LAK on r2SCAN geometries run on Al-substituted 3C-SiC (F-43m, 1.56% of the C sublattice, dopant concentration 7.6×10²⁰ cm⁻³), periodically repeated neutral dopants, lattice constants fixed at the undoped r2SCAN values, no SOC (remark: not checked against measurements) finished: theoretical mean energy of the second-lowest minority-spin impurity band in the gap (above the valence band edge) = 1.51 eV, theoretical bottom of the second-lowest minority-spin impurity band in the gap (above the valence band edge) = 1.39 eV, theoretical top of the second-lowest minority-spin impurity band in the gap (above the valence band edge) = 1.65 eV, filling of the second-lowest minority-spin impurity band in the gap = 52 %, share on Al of the second-lowest minority-spin impurity band in the gap = 20 %, share on Al's neighbors of the second-lowest minority-spin impurity band in the gap = 31 %